H/Si(100)-(2×1) with H-Si-Si-H dimers, etch step (*Si)2(*SiH)Si• + IF5(g) → (*Si)2(*SiH)SiF + IF4(g) (the dangling bond taking F from IF5), 1.18 nm² slab model by r2SCAN+rVV10 (remark: this method missed its lab check on barriers; semilocal DFT tends to lower or remove radicals' barriers) -> reaction barrier measured from the adsorbed initial state 0.21 eV, transition state energy E_TS referenced to the free reactants -0.13 eV
amorphous SiO2 with 2.1 OSiMe3 and 2.1 OH per nm², etch step (*O)3Si(OH) + HF(g) + NH3(g) → (*O)2SiF(OH) + *OH + NH3(g) (HF breaking the Si-O back bond, with NH3 as the proton's relay), at the Si that starts bonded to O at 1.60, O at 1.61, O at 1.62 and O at 1.65 Å, whose 1.61 Å bond breaks, 1.45 nm² cell by HSE06-D3(BJ)//r2SCAN+rVV10 with a CCSD(T) cluster correction (remark: r2SCAN+rVV10 missed its lab check on barriers; a lower path may exist; a proton is already shared or passed in the adsorbed state; one patch of a glass that a learned potential made; one site of one small amorphous model) -> reaction barrier measured from the adsorbed initial state 1.56 eV
β-phase Si3N4(0001) at coverages of 6.0 OH nm⁻² and 6.0 NH nm⁻², reaction O-H* + InMe3 → O-InMe2* + CH4 (first ligand exchange), lateral cell size 1.50 nm² by rev-vdW-DF2//r2SCAN+rVV10 (remark: r2SCAN+rVV10 missed its lab check on barriers) -> ΔE‡ relative to the adsorbed reactants 0.52 eV, transition state energy E_TS referenced to the non-interacting reactants -0.15 eV, reverse barrier from the adsorbed products 1.52 eV, overall energy barrier including desorption (largest rise from any state to a subsequent one) 0.52 eV